At the DFT (r2SCAN) level, Ba3Rh4Sn4 (space group I-43m, cubic) shows a PDOS(EF) of barium 5d orbitals per eV per atom of Ba of 0.41, a PDOS(EF) of rhodium 4d orbitals per eV per atom of Rh of 0.55, a PDOS(EF) of tin 5s orbitals per eV per atom of Sn of 0.055 and a PDOS(EF) of tin 5p orbitals per eV per atom of Sn of 0.39.
At the DFT (r2SCAN) level, MgZnSi (space group Pnma, orthorhombic) shows a modulus of rigidity of 31.4 GPa, a modulus of elasticity of 82.9 GPa, a Poisson's ratio of 0.32, a mass per unit volume of 3.86 g/cm^3, a K of 77.1 GPa and a universal anisotropy index (5G_V/GR + KV/KR − 6) of 1.4.
According to DFT (r2SCAN), CaLaNi6Pd2B2 (space group P6/mmm, hexagonal) has a density of electronic states at εF of 0.24 per eV per atom.
At the r2SCAN+rVV10 level, Pt2IrSe6 (space group C2/m, monoclinic) shows a Pt 5d orbital occupancy per atom of 8.4, a Pt 5d-band center vs. EF (occupied states) of -3.98 eV, an Ir 5d orbital occupancy per atom of 7.6, an Ir 5d-band center vs. EF (occupied states) of -2.58 eV, a Se 4p orbital occupancy per atom of 4.3 and a Se 4p-band center vs. EF (occupied states) of -3.40 eV.
At the r2SCAN+U level, orthorhombic perovskite TmNiO3 shows an average atomic basin volume of thulium from Bader analysis of 11.5 Å3, an average atomic basin volume of nickel from Bader analysis of 7.3 Å3 and an average atomic basin volume of oxygen from Bader analysis of 10.9 Å3.
At the DFT (r2SCAN) level, TiTa2B2 (space group P4/mbm, tetragonal) shows an average atomic basin volume of titanium from Bader analysis of 9.7 Å3, an average atomic basin volume of tantalum from Bader analysis of 14.3 Å3 and an average atomic basin volume of boron from Bader analysis of 11.2 Å3.
According to DFT (r2SCAN), RhPd3 (space group Pm-3m, cubic) has a density of electronic states at εF of 1.34 per eV per atom.
At the DFT (r2SCAN) level, BaYMg17 (space group R3m, rhombohedral) shows an elastic constant C11 of 72.3 GPa, an elastic constant C12 of 20.8 GPa, an elastic constant C13 of 16.4 GPa, an elastic constant C33 of 78.0 GPa, an elastic constant C44 of 24.2 GPa and an elastic constant C14 of -1.7 GPa.